DFT results

At the optB86b-vdW level, a bilayer of BiTeBr (Br-Bi-Te from the bottom) on BiTeBr (Te-Bi-Br from the bottom) sliding from AbC AcB to AbC BaC stacking (sites lettered from the bottom, anions in capitals) (remark: not checked against measurements; sensitive to the choice of valence shells) shows a binding energy between the layers of 15.40 meV/Å², an energy barrier for interlayer sliding of 19.46 meV per unit cell, an E_barrier/A for interlayer sliding of 1.235 meV/Å² and a critical shear stress for interlayer sliding of 255 MPa.
According to r²SCAN, interstitial O near the interface of amorphous Al2O3 on amorphous In3GaZn2O8 (2.8 Å into the amorphous In3GaZn2O8 from interface 1, bonded to 1 In + 1 O + 1 Zn at charge +2, bonded to 1 Al + 2 In + 1 Zn at charge -2) (remark: one site in one model; the glass itself may hold the carrier; not converged with the cell's size; its depth differs with its charge; the same calculation in HSE06 missed its lab check) has a (0/-2) charge transition level above the VBM of amorphous In3GaZn2O8 of 0.60 eV.
At the r2SCAN+rVV10 level, an SnS-type monolayer of PbGeTe2 (Ge and Te above, Pb and Te below) (second-lowest form kept from a search in a 2×2 cell, on the polar form's lattice, space group Cmm2) (remark: not checked against measurements; only roughly relaxed, and may have returned to the polar or another known form) shows an energy relative to the polar phase of 12.00 meV per 4-atom cell, a magnitude of the electrostatic potential drop across it of 0.67 V and a thickness t between the top and bottom planes of atoms of 3.08 angstrom.
According to r2SCAN-D4/SMD//B3LYP-D4, the aqueous oxidation of the Si-H bond of Si(SiH3)3-H (a cluster model of silicon) by H2O2 (3 further explicit waters, etchant at 1 mol/L, one-step oxidation) (remark: this method missed its lab check) has a relative Gibbs energy of the pre-reactive complex (25 °C, separated reactants as zero) of 29.4 kJ/mol, a ΔG(separated reactants → TS, 25 °C) for concerted formation of Si–O and H–O and cleavage of Si–H and O–O of 105.0 kJ/mol and a G(product complex) − G(separated reactants) at 25 °C of -377.7 kJ/mol.
At the r2SCAN ΔSCF on r2SCAN+rVV10 geometries level, a Cl atom (bonded to Ta; Cl-Ta 2.22 Å) of intact adsorbed TaCl5 on bare β-Si3N4(0001) (coverage 0.67 per nm²) (remark: not checked against measurements; the surface is metastable, as it has a lower form; partly dissociated, with a bond stretched by over 18%) shows a ΔBE_i(Cl 2p3/2) vs. gas-phase TaCl5 (Cl bonded to Ta), mean over 5 such atoms of 1.01 eV.
According to LAK on r2SCAN geometries, an O atom (bonded to 2 In and 1 Ga; 3.98 Å from the defect) at interstitial H (charge +1; as a hydroxyl; nearest metals In at 2.5 Å, Zn at 2.5 Å, Zn at 2.5 Å, Ga at 2.8 Å and Zn at 3.1 Å) in a-InGaZnO4 (remark: such values missed their lab check; a learned potential made the glass) has a C_Q(¹⁷O) of 4.37 MHz.
At the HSE06 (partly with r2SCAN force constants) + T-matrix level, a Fe-for-Al substitution (Fe_Al) in alpha-aluminum oxide (R-3c) (charge +1, 2 unpaired electrons) (remark: not checked against measurements; the defect's scattering is probably a little low; a charged defect's resonance can depend on the cell's size; leaves out scattering by the defect's spin or reorientation; the change in the bonds probably reaches beyond the atoms calculated) shows a lowest resonant phonon-scattering frequency, sharp or broad, from the scattering phase shifts of 8.6 THz.
At the ωB97M-V//ωB97X-D3(BJ) level, the gas-phase protolysis Ti(CH3)2Cp2 + HI → Ti(CH3)2CpI + CpH shows a quantum tunnelling correction factor at 100 °C from the Eckart model for the highest transition state of 1, a quantum tunnelling correction factor at 200 °C from the Eckart model for the highest transition state of 1, a quantum tunnelling correction factor at 300 °C from the Eckart model for the highest transition state of 1 and a quantum tunnelling correction factor at 400 °C from the Eckart model for the highest transition state of 1.
According to HSE06 on r2SCAN geometries, an O atom (bonded to 2 Ga and 1 Zn; to 3 Ga and 1 Zn without the defect; 2.42 Å from the defect) at an O vacancy (charge +2; the missing O was bonded to 3 Ga and 1 Zn; nearest metals Ga at 2.1 Å, Ga at 2.3 Å, Ga at 2.3 Å, Zn at 2.4 Å and Ga at 3.0 Å) in amorphous InGaZnO_x (In/Ga/Zn molar ratio 1/3/2) (remark: such values missed their lab check; a learned potential made the glass; the sign means little, as η is near 1) has a C_Q(¹⁷O) of -3.37 MHz.
According to r²SCAN, In2O3 (Ia-3) with Te on 3.12% of the In sites (9.5×10²⁰ cm⁻³) (periodic array of neutral dopants, site beside 6 O, at the undoped r2SCAN lattice, site symmetry 3) (remark: the same calculation in HSE06 missed its lab check; another form is close in energy, and other methods may prefer it) has a relative shift in the optical (conductivity) effective mass caused by the spin–orbit interaction (undoped host, rigid-band model, matched electron concentration) of 0.0 %.
According to rev-vdW-DF2//r2SCAN+rVV10, the reaction C2H5* + H* → C2H6(g) (recombinative desorption) at two bonded surface atoms (Al-C2H5 and As-H) on otherwise adsorbate-free AlAs(110) surface (1.36 nm² cell) (remark: not checked against measurements) has a reaction energy including product desorption of -0.06 eV, an energy of reaction to the adsorbed products (desorption not included) of -0.32 eV and a ΔE_des of the gaseous product of 0.26 eV.
At the HSE06 ΔSCF on r2SCAN+rVV10 geometries level, a C atom (in a molecule with no bond to the surface; bonded to 3 H and Si; one of 2 alike) of intact adsorbed SiMe2Cl2 on amorphous SiO2 with 4.1 OH per nm² (coverage 0.69 per nm²) (remark: its lab check passed, but had no case like this; one small patch, and a learned potential made the glass; the surface is metastable, as it has a lower form) shows a C 1s core-level binding energy (CLBE, from the surface's pre-adsorption vacuum level, aligned to one measured peak) of 289.96 eV.